[DFT (r2SCAN)] germanium-I, silicon–fluorine complex (Si_{Ge}–F_{i}), at the measured lattice, charge +1 (remark: such values missed their lab check; one k-point can split like atoms by about 0.3 eV): initial-state Ge 2p BE shift vs. the perfect crystal (avg. of 2 atoms, 2.6 Å from defect center) = 0.08 eV, Ge 2p initial-state CLS (binding-energy scale, perfect-crystal reference) of one atom at a distance of 2.7 Å from the defect centre = 0.09 eV, Ge 2p initial-state CLS (binding-energy scale, perfect-crystal reference) of one atom at a distance of 2.8 Å from the defect centre = 1.06 eV, initial-state Ge 2p BE shift vs. the perfect crystal (avg. of 3 atoms, 3.9 Å from defect center) = 0.24 eV, initial-state Ge 2p BE shift vs. the perfect crystal (avg. of 4 atoms, 4.0 Å from defect center) = 0.26 eV, initial-state Ge 2p BE shift vs. the perfect crystal (avg. of 3 atoms, 4.4 Å from defect center) = 0.13 eV